* Rh8Co (space group I4/mmm), (110) surface, 11.3 Å film: r²SCAN+rVV10 (remark: not the ground state) calculated energy gap 0.00 eV
* Sr2TiRuO6 (space group Fm-3m, cubic): PBEsol+SOC calculated energy gap 0.00 eV
* Pd6Sb2P (space group P-62m), (10-10) surface, 18.0 Å film: HSEsol calculated energy gap 0.00 eV
* SrYSe2F (space group P4/nmm, tetragonal): optB88-vdW (remark: doubtful: the gap is so narrow that the bands may be crossed or inverted) calculated energy gap 0.08 eV
* KNaNbOF5 (space group P4/nmm): HSE calculated energy gap 6.47 eV
* Ti4Ru (space group R-3m, rhombohedral), (11-20) face, 4.4 Å slab: HSE calculated energy gap 0.00 eV
* ordered Hf0.4Zr0.4Ti0.2N (space group I4mm, tetragonal), (110) face, 4.5 Å slab: vdW-DF-cx calculated energy gap 0.00 eV
* ordered Ga0.8Al0.2As (space group Cm, monoclinic), (010) face, 4.0 Å slab: r²SCAN+D3(BJ) calculated energy gap 2.01 eV; vs lab value: Ga0.8Al0.2As (alloy, F-43m): band gap 1.76 eV (film, low temperature, -400 mV bias, photocurrent onset)